Computed values

uncovered (0001) face of ruthenium, Si atom (bonded to 3 H and N) of intact adsorbed SiH3(NiPr2), at a coverage of 0.99/nm² by r2SCAN ΔSCF on r2SCAN+rVV10 geometries (remark: not checked against measurements; at best metastable, as a reacted form is lower) → initial-state part of the Si 2p3/2 shift (relative to Si bonded to 3 H and N in gaseous SiH3(NiPr2), after adding the adsorbate-free surface's work function) 1.21 eV